crystal  symmetry  system  theory  result  experiment
strontium metasilicate  Pna21  (010)-oriented surface, d_slab = 22.5 Å  DFT-HSE06  calculated direct band gap 5.359 eV  -
K3H2F  Immm  (100) surface, 9.7 Å film  DFT-PBEsol  calculated direct band gap 2.985 eV  -
Cd1 Hg4 Se2 Te3  I-4m2  (100)-oriented surface, d_slab = 4.5 Å  DFT-HSE06  calculated direct band gap 1.807 eV  -
titanium orthosilicate  P-421m  (001)-oriented surface, d_slab = 17.1 Å  DFT-HSE06  calculated direct band gap 3.335 eV  -
Hg1 S1 Sn1  P3m1  (11-20)-oriented surface, d_slab = 7.9 Å  DFT-HSE06  calculated direct band gap 1.747 eV  -
Ge2 Hf1 O6 Ti1  R3m  (11-20)-oriented surface, d_slab = 11.2 Å  DFT-HSE06  calculated direct band gap 2.466 eV  -
Cl6 Li1 Rb1 Sn1  P312  (11-20)-oriented surface, d_slab = 9.7 Å  r²SCAN+D3(BJ)  calculated direct band gap 1.776 eV  -
As5 Ga6 Sb1  P31m  -  HSE06@PBE  calculated direct band gap 0.842 eV  -
Cd1 Hg1 Mg2 Se4  Cm  (010)-oriented surface, d_slab = 4.3 Å  HISS+SOC  calculated direct band gap 3.361 eV  -
C1 La1 O1  C2/m  (010)-oriented surface, d_slab = 7.9 Å  HSE06+D3(BJ)  calculated direct band gap 4.392 eV  -
Ca4 O5 Sr1  C2/m  -  HISS  calculated direct band gap 6.341 eV; hole effective mass (harmonic mean over directions) 0.878 mₑ  -
S1 Si1 Te1  P21/c  sheet, 2-layer  HSE06+D3  calculated direct band gap 2.964 eV  -
Sc2AlNbO7  Cm  -  r²SCAN+rVV10  calculated direct band gap 4.771 eV  -
K1 Rb1 Se5  Cm  (010)-oriented surface, d_slab = 16.8 Å  HLE16  calculated direct band gap 1.195 eV  -
Ga1 I1 O6 Pb1  P312  (11-20)-oriented surface, d_slab = 5.2 Å  HSEsol  calculated direct band gap 3.871 eV  -
Cs1 Ga1 Hg2 Te4  I222  -  DFT-HSE06  calculated direct band gap 2.063 eV; hole effective mass (harmonic mean over directions) 0.955 mₑ  -
Pb2 Se1 Sn2 Te3  R-3m  (10-10)-oriented surface, d_slab = 6.4 Å  HSE12  calculated direct band gap 0.647 eV  -
cadmium diarsenide  Pna21  (110)-oriented surface, d_slab = 9.9 Å  DFT-HSE06  calculated direct band gap 1.643 eV  -
Cd1 Ge1 K2 O4  I-4  (100)-oriented surface, d_slab = 8.8 Å  HISS  calculated direct band gap 4.449 eV  -
marcasite FeS2  Pnnm  -  DFT (LDA)  calculated direct band gap 1.073 eV  -
Al2PSb  R3m  (11-20) surface, 8.2 Å film  DFT-HSE06  calculated direct band gap 1.771 eV  -
As2 Be1 K2 Rb2  R-3m  -  DFT-HSE06  calculated direct band gap 1.428 eV  -
As1 Ga1 In1 P1  Pmm2  (010)-oriented surface, d_slab = 14.2 Å  HISS  calculated direct band gap 1.706 eV  -
Br1 O2 Sr1 Tl1  P21/m  (010)-oriented surface, d_slab = 4.4 Å  DFT-PBEsol  calculated direct band gap 2.452 eV  -
copper gallium telluride  P3m1  (11-20)-oriented surface, d_slab = 4.2 Å  DFT-HSE06  calculated direct band gap 2.580 eV  bulk CuGaTe2 (chalcopyrite, I-42d): band gap 1.24 eV
Pb5 Se4 Te1  Immm  (001)-oriented surface, d_slab = 10.9 Å  DFT-HSE06  calculated direct band gap 0.476 eV  -
ScInSnF6  P3  sheet, 2 layers  DFT-HSE06  calculated direct band gap 3.270 eV  -
As2 Ga3 P1  -  (010) film, film thickness ca. 10 Å, Miller–Bravais indices {10-10} in the hexagonal parent, Sb substitution at the outermost As positions  HSEsol  calculated direct band gap 0.897 eV  -
I4 Ra1  P-1  (100)-oriented surface, d_slab = 17.4 Å  HISS  calculated direct band gap 2.825 eV  -
strontium arsenide  Immm  -  DFT-r2SCAN  calculated direct band gap 0.524 eV  -
Na2 Pt1 Te2  Cmc21  -  HSE12s  calculated direct band gap 2.053 eV  -
magnesium boron nitride  P4/mmm  (110)-oriented surface, d_slab = 10.9 Å  HSE12s  calculated direct band gap 1.892 eV  -